DFT results

amorphous InGaZnO$_4$ with a low mass density of 5.24 g cm⁻³, metal with the most spin at an O vacancy (charge +1); HSE06 on r²SCAN geometries (remark: not checked against measurements; a learned potential made the glass; this method's Ga and In couplings were 30 to 70% too small in two measured radicals; the isotropic part lacks core polarization; such forms are almost never the stable ones; some sites may ionize in a larger cell); isotropic ¹¹⁵In hyperfine coupling (mean over 12 sites where that is In): 3836 MHz; A$_{iso}$(¹¹⁵In) (min. of 12 sites where that metal is In): 2002 MHz; A$_{iso}$(¹¹⁵In) (max. of 12 sites where that metal is In): 5935 MHz; scatter (1σ) of the isotropic ¹¹⁵In hyperfine coupling (over 12 sites where that is In): 1298 MHz